Relaxed structures from a DFT study of cleavage through a sheet of Co on Ru sites in the (0001) plane of Ru (P63/mmc); 15.79 Co per nm² or 1 per primitive cell of the plane, neutral cell, cut between atomic planes 2.13 Å apart

They can include metastable forms, forms that only their symmetry keeps from distorting, and reference structures, such as a clean host or a free molecule. Many lattices were held, and may come from another functional. Learned potentials proposed many of the starting structures, and made any amorphous part.

A slab (1 Co and 7 Ru atoms, net moment 2.3 μB), relaxed in r2SCAN with the first 2 atoms held:
8
Lattice="2.7042 0 0 1.3521 2.3419 0 0 0 27.4" pbc="T T F"
Ru 1.353 0.781 12.641
Ru 2.705 1.562 14.771
Ru 2.705 1.562 6.342
Ru 1.353 0.781 8.381
Ru 2.705 1.562 10.52
Ru 1.353 0.781 16.901
Ru 2.705 1.562 18.996
Co 1.353 0.781 20.977

A periodic cell of the crystal with a sheet of the guest (1 Co and 7 Ru atoms, net moment 2.1 μB), relaxed in r2SCAN:
8
Lattice="2.7042 0 0 1.3521 2.3419 0 0 0 16.7731" pbc="T T T"
Ru 2.704 1.561 0.993
Ru 1.352 0.781 3.085
Ru 2.704 1.561 5.214
Ru 1.352 0.781 7.338
Ru 2.704 1.561 9.463
Ru 1.352 0.781 11.591
Ru 2.704 1.561 13.684
Co 1.352 0.781 15.725
